monoclinic Pd4Zr3As4 (Pm, no. 6) by r²SCAN with spin-orbit coupling → average spin splitting at the Fermi level (r2SCAN) 17 meV